With r²SCAN ΔSCF, we obtain for an In atom (neighbours O at 2.11, 2.14, 2.20, 2.21, 2.22 and 2.28 Å; nearest metal In at 3.17 Å) in amorphous In-Zn-O with In:Zn = 2:1 (defect-free, quenched sample 2) (remark: not checked against measurements; a learned potential made the glass) a core-level In 3d binding-energy shift (relative to its element's mean in the defect-free film) of 0.04 eV. Calculations on the reaction O-MoCl4* + BH3 → O-MoHCl3* + BH2Cl (ligand swap with a co-reactant; following O-H* + MoCl5 → O-MoCl4* + HCl; the grafted Mo is bonded to one O of the surface) on α-cristobalite SiO2(101) surface with a single-silanol density of 4.9 nm⁻² (1.63 nm² cell) with transition-state theory on HSE06-D3(BJ)//r²SCAN+rVV10 (remark: not checked against measurements; the products lie above the transition state) yield a log10 of the rate constant of crossing the barrier in s⁻¹ (from the adsorbed state, 100 °C) of 5.7, a log10 of the rate constant of crossing the barrier in s⁻¹ (from the adsorbed state, 200 °C) of 7.4, a log10 of the rate constant of crossing the barrier in s⁻¹ (from the adsorbed state, 300 °C) of 8.5 and a log10 of the rate constant of crossing the barrier in s⁻¹ (from the adsorbed state, 400 °C) of 9.3. Calculations on the reaction H* + H* → H2(g) (recombinative desorption) at the two atoms of one dimer (Ge-H and Ge-H) on H-covered Si(001)-2×1, with its top two layers of Ge (2.36 nm² cell) with RPBE//r²SCAN+rVV10 (remark: not checked against measurements; other bonds change too; the surface rearranged as it relaxed) yield a reaction energy (to the separated products) of 0.87 eV, a reaction energy (to the adsorbed products, before desorption) of 0.89 eV and a desorption energy of the gaseous product of -0.02 eV. With ωB97M-V/C-PCM//B3LYP-D4, we obtain for the aqueous cleavage of the Ti-N bond of Ti(NH2)3-NHTi(NH2)3 (a cluster model of a nitrogen-rich nitride of Ti) by HF (3 further explicit waters, etchant at 1 mol/L, a path on which the metal first binds the new group) (remark: this method missed its lab check; includes the metal's uptake of water; the metal may hold too few waters; forms with a further bridge, which can be much lower, were left out) a Gibbs energy of the reactant complex relative to the separated reactants (25 °C) of -352.2 kJ/mol, a Gibbs energy of the first transition state relative to the separated reactants (Ti-F forms, 25 °C) of -351.4 kJ/mol, a Gibbs energy of the intermediate relative to the separated reactants (with the bond whole and a new group other than water on the metal, 25 °C) of -397.2 kJ/mol, a Gibbs energy of the second transition state relative to the separated reactants (Ti-N breaks, 25 °C) of -367.8 kJ/mol and a Gibbs energy of the product complex relative to the separated reactants (25 °C) of -372.1 kJ/mol. Calculations on gaseous NiBr2 with ωB97M-V//PBE0-D3(BJ) yield an energy of the broken-symmetry singlet relative to the triplet of 65.0 kJ/mol. With HSE, we obtain for Ir at the Al position in alpha-Al2O3 (net spin 2 μB at charge -2 and 1 μB at charge -3) (remark: one charge is never the lowest (negative U); the spin is unsure; one vibration describes it poorly; such barriers missed their lab check, and real ones can be far lower) a classical capture barrier from the configuration-coordinate curves (electron capture at charge -2) of 0.71 eV. Calculations on Cr on Hf's site in monoclinic HfO2 [P21/c] (net spin 3 μB at charge -1 and 4 μB at charge -2) with HISS (remark: the host also self-traps holes; such values missed their lab check) yield a vertical emission energy if radiative (hole capture at charge -2) of 2.81 eV and a vertical photoionization energy (hole release from charge -1) of 6.52 eV. With r²SCAN, we obtain for InAs (F-43m) with Zn on 3.7% of the In sites (6.6×10²⁰ cm⁻³) (periodic array of neutral dopants, at the undoped r2SCAN+rVV10 lattice, no spin-orbit coupling) (remark: the same calculation in HSE06 missed its lab check) a calculated change in the band gap on doping (between the host-like band edges) of 0.005 eV. Calculations on the N/Cu(100) adsorption system (θ_N = 1/4 ML) with GGA-PBEsol (remark: the added element's arrangement is assumed) yield a work function of 5.0 eV. With HSE, we obtain for In on Zn's site next to a vacancy of Zn in wurtzite ZnO [P63mc] (charge +1, spin 1, about Cs symmetry, nucleus: O with 4 Zn at 1.96 to 1.98 Å, 3.02 Å from the atom with the most spin, mean of 2 alike) a principal ¹⁷O hyperfine value (smallest in size) of 0.84 MHz, a principal ¹⁷O hyperfine value (middle in size) of 0.88 MHz, a principal ¹⁷O hyperfine value (largest in size) of -7.42 MHz and a core-polarization part of the isotropic ¹⁷O hyperfine coupling of 2.28 MHz. With r²SCAN+rVV10, we obtain for BeO in the B4 (wurtzite) structure (stress-free) a mean Bader charge of Be of 1.76 e and a mean Bader charge of O of -1.76 e. Calculations on an O atom (bonded to 3 In and 1 Ga; 3.10 Å from the defect) at an O vacancy holding two H (charge +2; as one H on metal and a hydroxyl; the missing O was bonded to 3 In and 1 Zn; nearest metals In at 2.0 Å, In at 2.3 Å, In at 2.4 Å, Zn at 2.4 Å and Zn at 3.0 Å) in amorphous InGaZnO4 with r²SCAN (remark: not checked against measurements; a learned potential made the glass; without the cell's charged background, about 0.2 eV higher per unit of positive charge; with the core hole its sign may differ) yield an initial-state O 1s binding-energy shift (relative to its element's mean in the defect-free film) of 0.45 eV and an initial-state O 1s binding-energy shift (relative to the same atom without the defect) of 0.22 eV.